DFT results

Crystal	Space group	System	Functional	Remark	Result
ZrSnS3Se	P3m1	-	r2SCAN+D3(BJ)	-	atomic volume 23.6 Å3/atom
BeHgZn6S8	P3m1	-	PET-MAD-S 1.6 (machine-learned potential)	-	minimum optical phonon frequency ω_min at the Γ point (imaginary modes negative) 23.14 1/cm
Ba2TiSnO6	Fm-3m	-	PBEsol	doubtful	harmonic mean of the directional hole effective masses 1.080 m0
Cd2HgTe3	I-4m2	-2.4% biaxial strain in the (001) plane	r²SCAN	-	calculated lowest direct band-gap energy E_dir 0.519 eV
ordered Sn0.5GeSi1.5N4	Pm	-2% uniaxial deformation along [001]	PBE+D3(BJ)	-	atomic volume 11.9 Å3/atom
K5RbS6	Amm2	-	PBE	-	lattice parameter a 5.991 Å; unit cell dimension b 14.98 Å; c lattice constant 8.609 Å; density 2.034 g/cm³; nearest-neighbor distance averaged over all atoms 2.685 Å; d_min(K–first shell) 3.157 Å
C	-	two-dimensional structure, isotropic in-plane strain of +3.2%	PBE	-	energy relative to the unstrained structure 64.39 meV/atom; average in-plane stress (tensile positive) 11.41 N/m
AsSI	Pnma	-	r2SCAN+D3(BJ)	-	maximum first-shell As–neighbour separation r_max 2.552 Å